Formula; Space group; System; Method; Remark; Result; observed
Y₈Ge₅Te; I4̄, no. 82; neutral C at an interstitial site, 28 atoms per supercell; PBEsol; -; density of states within about 0.4 eV of the Fermi level 0.522 states/eV per atom; -
SnSSe; P2/m, no. 10; -; HSE06+D3; -; mean spacing of the layers 6.282 Å; -
AlSb (aluminum antimonide); Pa3̄, no. 205; -; LAK; -; "calculated widest gap near the Fermi level 0.438 eV; calculated gap between filled and empty levels 0.438 eV"; AlSb (phase not stated): band gap 1.6 eV (indirect, approximate absorption edge, optical absorption)
Ni₇Zn; Fm3̄m, no. 225; neutral O at an interstitial site, 32 atoms per supercell; PBEsol; doubtful; net spin moment of the cell 12.47 μB; -
Fe2Ge; P-62m; -; r2SCAN; -; "lattice constant a 6.521 Å; lattice constant c 3.054 Å; density 8.164 g/cm³; mean distance to the nearest neighbour 2.417 Å; shortest distance between two atoms 2.344 Å"; -
half-Heusler HoPdBi; -; -; r2SCAN; -; volume 25.3 Å³ per atom; -
MnSb₂ (manganese diantimonide); Pa3̄, no. 205; (001) face, t_film = 6.5 Å; r2SCAN; doubtful; work function 4.83 eV; -
Nb₃Ru₄Al; P4/mmm, no. 123; -; PET-MAD-S 1.6 (machine-learned potential); -; "elastic constant C44 67.64 GPa; Poisson's ratio (Hill average) 0.329; longitudinal speed of sound in a polycrystal 5.447 km/s; transverse speed of sound in a polycrystal 2.752 km/s; elastic Debye temperature 369.9 K"; -